Simulation summary

We ran LDA on zinc blende copper(I) chloride (space group F$\bar{4}$3m) and found that its static k value is 7.3. When it is measured, the static permittivity is 10.

We ran PBE on uranium tetraboride (UB$_4$) (space group P4/mbm) and found that its enthalpy of formation is -0.52 eV/atom. In experiments on it, the formation enthalpy is -245.6 kJ/mol (298 K).

We ran r²SCAN on Mg10Si3O14(OH)4 (space group Pnn2) and found that its polycrystalline shear modulus G is 99.5 GPa, its Young's modulus (isotropic average) is 245 GPa, its Poisson's ratio (polycrystalline average) is 0.231, its c$_{11}$ is 282 GPa, its c$_{12}$ is 69.2 GPa and its c$_{13}$ is 95.3 GPa. In the lab, Mg10Si3O14(OH)4 (superhydrous B, Pnnm) shows a shear modulus of 96.99 GPa (Hill average of single-crystal elastic constants) and a Poisson's ratio of 0.24 (Hill average of single-crystal elastic constants).

We ran PBEsol on neodymium scandate (NdScO$_3$) (space group Pnma) and found that its enthalpy of formation is -3.55 eV/atom.

We ran PBE on Rb2In2(Te4O10)(TeO3)2 (space group P-1) and found that its enthalpy of formation is -1.27 eV/atom.

When cubic magnesium germanide is calculated with PBE, the calculated bandgap energy is 0.16 eV. In experiments on it, the band gap is 0.57 eV.

When 3C-silicon carbide is calculated with r2SCAN+rVV10, the longitudinal sound velocity is 12.4 km s⁻¹, the transverse sound velocity v$_t$ is 7.93 km s⁻¹ and the Debye temperature θ$_D$ is 1181 K. In experiments on SiC (F-43m), the longitudinal speed of sound is 11.2 km/s (cubic) and the Debye temperature is 1200 K (3C, quoted as acoustic-phonon Debye temperature, approximate). In experiments on SiC (phase not stated), the transverse speed of sound is 7.27 km/s (approximate).

When Heusler Ru$_2$MnGa is calculated with PBE+D3 (remark: in its own antiferromagnetic order), the net spin moment is 0.00 μ_B/atom.